Calculated properties

Compound  Space group  System  Functional  Remark  Result
silicon carbide  P63mc, No. 186  4H polytype, in shear on (10-11) along [-12-10], other stresses relaxed  r²SCAN  -  Cauchy shear stress τ under 21% shear deformation 35.6 GPa; Cauchy shear stress τ under 24.5% shear deformation 38.5 GPa; Cauchy shear stress τ under 28% shear deformation 40.1 GPa; Cauchy shear stress τ under 31.5% shear deformation 40.3 GPa; Cauchy shear stress τ under 35% shear deformation 39.3 GPa
indium phosphide  F-43m, No. 216  under a constant hydrostatic pressure of 4 GPa, in shear on (111) along [11-2], other stresses relaxed, stress and strain counted from the hydrostatic state  PBEsol  -  Cauchy shear stress τ under 21% shear deformation 3.05 GPa; Cauchy shear stress τ under 24.5% shear deformation 3.21 GPa; Cauchy shear stress τ under 28% shear deformation 3.25 GPa; Cauchy shear stress τ under 31.5% shear deformation 3.16 GPa
tungsten  Im-3m, No. 229  in shear on (123) along [-1-11], other stresses relaxed  r²SCAN  -  Cauchy shear stress τ under 19.2% shear deformation 18.7 GPa; Cauchy shear stress τ under 21% shear deformation 17.9 GPa
gallium arsenide  F-43m, No. 216  ordered alloy with Zn substituting for 1 of 8 Ga atoms, neutral Ga7ZnAs8 cell of symmetry F-43m, in shear on (111) along [11-2], other stresses relaxed  PBEsol  -  Cauchy shear stress τ under 1.4% shear deformation 0.36 GPa; Cauchy shear stress τ under 3.5% shear deformation 0.89 GPa; Cauchy shear stress τ under 7% shear deformation 1.72 GPa; Cauchy shear stress τ under 10.5% shear deformation 2.51 GPa; Cauchy shear stress τ under 14% shear deformation 3.19 GPa; Cauchy shear stress τ under 17.5% shear deformation 3.77 GPa
aluminum nitride  P63mc, No. 186  ordered alloy with Cd substituting for 1 of 8 Al atoms, wurtzite structure, neutral Al7CdN8 cell of symmetry P3m1, in shear on (10-10) along [-12-10], other stresses relaxed  r²SCAN  -  Cauchy shear stress τ under 1.4% shear deformation 1.11 GPa; Cauchy shear stress τ under 3.5% shear deformation 2.91 GPa; Cauchy shear stress τ under 7% shear deformation 6.08 GPa; Cauchy shear stress τ under 10.5% shear deformation 9.19 GPa; Cauchy shear stress τ under 14% shear deformation 12.0 GPa; Cauchy shear stress τ under 17.5% shear deformation 14.2 GPa
nickel  Fm-3m, No. 225  in shear on (001) along [100], other stresses relaxed  r²SCAN  -  Cauchy shear stress τ under 1.4% shear deformation 2.08 GPa; Cauchy shear stress τ under 3.5% shear deformation 5.05 GPa; Cauchy shear stress τ under 7% shear deformation 9.12 GPa; Cauchy shear stress τ under 10.5% shear deformation 11.5 GPa; Cauchy shear stress τ under 12.2% shear deformation 11.9 GPa; Cauchy shear stress τ under 14% shear deformation 11.8 GPa
silicon  Fd-3m, No. 227  ordered alloy with Te substituting for 1 of 16 Si atoms, neutral Si15Te cell of symmetry F-43m, in shear on (111) along [11-2], other stresses relaxed  RPBE  -  Cauchy shear stress τ under 21% shear deformation 4.01 GPa; Cauchy shear stress τ under 24.5% shear deformation 4.60 GPa; Cauchy shear stress τ under 28% shear deformation 5.22 GPa; Cauchy shear stress τ under 31.5% shear deformation 5.74 GPa; Cauchy shear stress τ under 35% shear deformation 6.01 GPa; Cauchy shear stress τ under 38.5% shear deformation 6.10 GPa
lanthanum oxide  P-3m1, No. 164  A-type structure, in shear on (10-11) along [-12-10], other stresses relaxed  RPBE  the indices depend on the axes' setting, which may be turned 180° about c from the usual one  Cauchy shear stress τ under 38.5% shear deformation 3.86 GPa; Cauchy shear stress τ under 40.2% shear deformation 3.79 GPa; Cauchy shear stress τ under 42% shear deformation 3.66 GPa
ZrB2  P6/mmm  AlB2-type structure, in shear on (11-22) along [-1-123], other stresses relaxed  RPBE  -  Cauchy shear stress τ under 1.4% shear deformation 2.49 GPa; Cauchy shear stress τ under 3.5% shear deformation 6.22 GPa; Cauchy shear stress τ under 7% shear deformation 12.4 GPa; Cauchy shear stress τ under 10.5% shear deformation 18.3 GPa; Cauchy shear stress τ under 14% shear deformation 23.8 GPa; Cauchy shear stress τ under 17.5% shear deformation 28.7 GPa
tantalum  Im-3m, No. 229  under a constant hydrostatic pressure of 8 GPa, in shear on (112) along [-1-11], other stresses relaxed, stress and strain counted from the hydrostatic state  PBEsol  past the first instability in r2SCAN  Cauchy shear stress τ under 17.5% shear deformation 7.75 GPa; Cauchy shear stress τ under 19.8% shear deformation 7.91 GPa; Cauchy shear stress τ under 21% shear deformation 7.90 GPa; Cauchy shear stress τ under 22.8% shear deformation 7.61 GPa; Cauchy shear stress τ under 24.5% shear deformation 6.98 GPa
gallium nitride  P63mc, No. 186  wurtzite structure, in shear on (11-22) along [-1-123], other stresses relaxed  r²SCAN  -  Cauchy shear stress τ under 21% shear deformation 20.0 GPa; Cauchy shear stress τ under 24.5% shear deformation 21.0 GPa; Cauchy shear stress τ under 28% shear deformation 21.2 GPa; Cauchy shear stress τ under 29.8% shear deformation 20.9 GPa; Cauchy shear stress τ under 31.5% shear deformation 20.3 GPa
CeO2  Fm-3m  fluorite-type structure, in shear on (001) along [110], other stresses relaxed  PBEsol  -  Cauchy shear stress τ under 1.4% shear deformation 0.82 GPa; Cauchy shear stress τ under 3.5% shear deformation 2.06 GPa; Cauchy shear stress τ under 7% shear deformation 4.04 GPa; Cauchy shear stress τ under 10.5% shear deformation 5.90 GPa; Cauchy shear stress τ under 14% shear deformation 7.56 GPa; Cauchy shear stress τ under 17.5% shear deformation 8.98 GPa